{"formula": "Si(CH₃)₂(OC(CF₃)(CHC(CF₃)(O))) on Ir(111)", "xc": "r2SCAN+rVV10//rev-vdW-DF2", "remark": "the same calculation in rev-vdW-DF2 missed its lab check", "ΔE_form against gas-phase CH₄, SiH₄, H₂O, HF and H₂ [eV]": 6.85}
{"formula": "InGaZnO4", "sg": "P2/m", "case": "Ga on Zn's site next to interstitial O, Ga and Zn ordered in rows, charge 0, spin 1/2, about C1 symmetry, nucleus: O with 2 Ga at 1.82 to 1.88 Å and 1 Zn at 2.05 Å, 2.42 Å from the atom with the most spin", "xc": "PBEsol on HSE06 geometries", "remark": "this charge is never the stable one", "¹⁷O hyperfine coupling (Axx + Ayy + Azz)/3 [MHz]": -24.6, "¹⁷O anisotropic HFCC A_aniso (A∥ = A_iso + 2A_aniso) [MHz]": -6.92, "¹⁷O quadrupolar coupling constant CQ [MHz]": 4.01, "Voronoi atomic spin population ρ [electrons]": 0.042}
{"formula": "clean AlN(0001)-2×2 with Al adatoms", "case": "neutral In atom on Al's site, 1.00 nm² cell", "xc": "r2SCAN+rVV10", "mean length of the In atom's bonds to the host (in an adatom's place) [Å]": 2.68, "mean length of the In atom's bonds to the host (in the top atomic layer (a site that bears an adatom)) [Å]": 2.37, "mean length of the In atom's bonds to the host (in the top atomic layer (a threefold site)) [Å]": 2.30, "mean length of the In atom's bonds to the host (in the third atomic layer) [Å]": 2.12, "mean length of the In atom's bonds to the host (in the fifth atomic layer) [Å]": 2.11}
{"formula": "wurtzite Al₀.₆₇Sc₀.₃₃N alloyed with B at 16.7% of the cation sites", "case": "(0001) film at +3% biaxial strain, one quasi-random Al24Sc16B8N48 cell, single domain", "xc": "r2SCAN+rVV10", "remark": "not checked against measurements", "elastic stiffness constant C11 [GPa]": 242, "elastic stiffness constant C12 [GPa]": 119, "elastic stiffness constant C13 [GPa]": 117, "elastic stiffness constant C33 [GPa]": 161, "elastic stiffness constant C44 [GPa]": 111}
{"formula": "Cu diffusion along the (10-13)[1-210] symmetric tilt grain boundary in hcp Ru", "xc": "DFT (PBEsol)", "remark": "the same calculation in r2SCAN missed its lab check", "segregation energy from the energetically most favorable site in bulk ruthenium (negative if exothermic) [eV]": -0.62}
{"formula": "the gas-phase reaction AlF3(AsH3) → AlF3 + AsH3", "xc": "a collision-limit estimate on ωB97M-V//PBE0-D3(BJ)", "remark": "not checked against measurements", "log10 of the upper limit to the high-pressure-limit rate constant (s⁻¹) at 200 °C": 9.6, "log10 of the upper limit to the high-pressure-limit rate constant (s⁻¹) at 300 °C": 10.8, "log10 of the upper limit to the high-pressure-limit rate constant (s⁻¹) at 400 °C": 11.7}
{"formula": "SiHF₂ on the Si-terminated (110) surface of Mo₃Si", "xc": "optB88-vdW//rev-vdW-DF2", "remark": "the same calculation in rev-vdW-DF2 missed its lab check", "E_form (ref. HF(g), SiH₄(g), H₂(g)) [eV]": -3.52}
{"formula": "O_i near the a-HfO₂/a-In₃GaZn₂O₈ interface", "case": "2.8 Å into the amorphous HfO2 from interface 1, bonded to 3 Hf + 1 O at charge +2, bonded to 3 Hf at charge -2", "xc": "TASK", "remark": "one site in one model; one charge is only metastable; the defect moves or rebonds away from this site; a charge may be bound only by the small cell; the same calculation in HSE06 missed its lab check", "(+2/+1) charge transition level above the VBM of amorphous In₃GaZn₂O₈ [eV]": -1.41, "(+1/0) charge transition level above the VBM of amorphous In₃GaZn₂O₈ [eV]": -1.26}
{"formula": "zincblende Al₀.₈₃Sc₀.₁₇N with 33.3% Ga cation substitution", "case": "stress-free, one quasi-random Al24Ga16Sc8N48 cell", "xc": "HSE06 on r2SCAN+rVV10 geometries", "remark": "not checked against measurements", "highest occupied level relative to that of the wurtzite phase, aligned at the anions [eV]": -0.15, "lowest unoccupied level relative to that of the wurtzite phase, aligned at the anions [eV]": -0.37}
{"formula": "cubic Ag", "sg": "Fm3̄m", "case": "cleavage along a (111) plane doped with Cu at Ag sites, 3.42 Cu per nm² or 1 per 4 primitive cells of the plane, neutral cell, cut between atomic planes 2.37 Å apart", "xc": "PBEsol on rescaled r2SCAN geometries", "remark": "the same calculation in r2SCAN missed its lab check", "segregation energy per Cu atom from the bulk to the relaxed fracture surface (negative for an embrittler) [eV]": 0.15, "relative shift of the relaxed separation work from the pure-crystal value [%]": 4.1}
{"formula": "one adsorbed Cu atom at a B-type step (triangular microfacet) of Cu(111) with an alternating Cu–Ti step edge", "xc": "r2SCAN+rVV10", "remark": "this method missed its lab check on metal adatoms; the slab's magnetism may be an artefact; the added element's arrangement is assumed", "E_ads at the step foot (vs. free atom, negative = bound) [eV]": -3.929}
{"formula": "Hf-substituted perovskite SrTiO₃ (1 Hf on Ti sites per 4 formula units)", "case": "(110) film at 0% biaxial strain, space group P1", "xc": "HSE06 on r2SCAN+rVV10 geometries", "remark": "not checked against measurements; for one orientation of the dopants", "calculated bandgap [eV]": 3.78}